Simulation summary

Formula & Symmetry & System & Method & Ionization energy [eV] \\
\hline
CrLi$_2$NaO$_4$ & I$\bar{4}$2m, #121 & (100) facet, 5.0 Å slab & HSE06 & 5.85 \\
AgOF & C2/m, #12 & (010) facet, 9.6 Å slab & HSE06 & 6.27 \\
Al$_4$InP$_4$As & Imm2, #44 & (100) facet, 7.9 Å slab & r²SCAN & 5.67 \\
ordered PbS$_{0.5}$Se$_{0.5}$ & Fmmm, #69 & (010) facet, 15.0 Å slab & PBEsol & 4.40 \\
Cd$_3$Mg$_2$S$_4$Te & R3m, #160 & (11$\bar{2}$0) facet, 6.3 Å slab & optB88-vdW & 5.62 \\
MgVO3 & Cmcm & (010) surface, 10.1 Å film & HSE12s & 7.62 \\
Ca4BiTe2I & I4/mmm & (100) surface, 15.8 Å film & PBEsol & 4.03 \\
BiScSr$_2$O$_6$ & P2$_1$/c, #14 & (010) facet, 5.8 Å slab & HSE06 & 5.94 \\
ScKSe$_2$ & R$\bar{3}$m, #166 & (11$\bar{2}$0) facet, 9.9 Å slab & r2SCAN+rVV10 & 4.61 \\
ZrSi$_2$O$_6$ & C2/c, #15 & (001) facet, 10.2 Å slab & r2SCAN+rVV10 & 6.90 \\
ordered Mg$_{0.25}$Zn$_{0.75}$O & I4/mmm, #139 & (100) facet, 10.6 Å slab & PBEsol+D3(BJ) & 4.87 \\
RaPo & Fm$\bar{3}$m, #225 & (001) facet, 14.6 Å slab & HSE06 & 4.56 \\
Ga4AlAs4Sb & R3m & (11-20) surface, 6.1 Å film & r²SCAN & 5.24 \\
GaMnMg$_2$N$_4$ & Pmn2$_1$, #31 & (110) facet, 8.5 Å slab & PBEsol & 3.43 \\
ordered Sn$_{0.25}$Ge$_{0.75}$ & C2, #5 & (100) facet, H-capped slab of thickness 16.7 Å & r²SCAN & 4.42 \\
HfNa$_2$I$_6$ & R$\bar{3}$, #148 & nanosheet, 2-layer slab & r2SCAN+D3(BJ) & 6.78 \\